DFT (PBEsol) run on InY3 (P4/mmm, tetragonal) finished: average DOS within approximately ±0.2 eV of the Fermi level = 1.186 states/eV per atom, Fermi-surface average of vF = 2.297 10⁵ m/s, Voigt–Reuss–Hill shear modulus = 25.81 GPa, aggregate Young's modulus Y (VRH) = 65.77 GPa, single-crystal elastic constant C11 = 73.43 GPa, single-crystal elastic constant C12 = 28.17 GPa
N12 run on PbHf2C MAX phase, (0001) biaxial strain, ε = +0.75% finished: volume = 17.6 Å³/atom
rSCAN run on Al5PtCu4 (P4/mmm, tetragonal) finished: theoretical band-gap energy = 0.00 eV
PBEsol+DMFT run on WC-type MoP, (11-20) biaxial strain, ε = -3% finished: largest screened d-shell local moment in the paramagnetic phase = 0.071 Bohr magnetons, maximum equal-time d-shell moment = 1.706 Bohr magnetons, quasiparticle mass enhancement factor m*/mb = 1.089
rMS-RPBEl run on L12 Cu3Al, at 3 GPa finished: average DOS within approximately ±0.2 eV of the Fermi level = 0.295 states/eV per atom, Fermi-surface average of vF = 10.87 10⁵ m/s
HSE06 hybrid DFT run on In2Cd2Zn3S8 (F222, orthorhombic) finished: theoretical band-gap energy = 2.34 eV
r2SCAN+D4 run on AlAgSiTe2Se2 (C2, monoclinic) finished: εs = 9.5
HSE06 hybrid DFT run on CrB-type NbB (Cmcm, orthorhombic), +1.5% shear deformation between [001] and [010] finished: average DOS within approximately ±0.2 eV of the Fermi level = 0.206 states/eV per atom, Fermi-surface average of vF = 6.533 10⁵ m/s, strain-induced change in total energy = 1.658 meV atom⁻¹, shear stress component = 3.153 GPa
DFT (PBEsol) run on In2Ni3Te2 (R-3m, rhombohedral) finished: softest optical mode frequency at q = 0 (negative if unstable) = -28.98 cm-1
rVV10 run on F (I4/m, tetragonal), at 2 GPa finished: volume = 13.1 Å³/atom
HISS run on FeRuZrSi (Imm2, orthorhombic) finished: volume = 13.7 Å³/atom
DFT (PBEsol) run on Cu3Nb (P4/mmm, tetragonal) (remark: without LO-TO splitting) finished: maximum zone-center phonon frequency (no LO-TO splitting) = 253 cm-1